Calculated properties

When a substitutional vanadium impurity at the aluminum site in α-alumina in R-3c (net magnetization 2 μB (q = 0), 3 μB (q = -1)) is calculated with r2SCAN + one-dimensional multiphonon theory with HSE06 coupling (remark: such values missed their lab check badly, and real capture can be far faster), the electron capture cross-section σ_n at 300 K via direct multiphonon emission, defect charge q = 0 before capture is 5.3e-20 cm².

We ran r2SCAN + one-dimensional multiphonon theory with HSE06 coupling on the magnesium-carbon pair (Mg_Si–C_i) in 4H-silicon carbide in P6_3mc (at the k site of the Si sublattice, magnetization 0 μB (charge state +2) and 1 μB (charge state +1), metastable geometry in charge state +2) (remark: it has rearranged away from the named sites; the same atoms are lower as another defect; such values missed their lab check badly, and real capture can be far faster) and found that its hole capture cross section by direct multiphonon emission at 300 K for the defect in charge state +1 is 6.6e-19 cm².